DFT results

Compound  Symmetry  Theory  Enthalpy of formation [eV per atom]
Cd₅ZnTe₆  C2/m  PET-MAD-S 1.6 (machine-learned potential)  -0.39
Ga4Al2N5P  P3m1  DFT-r2SCAN  -0.69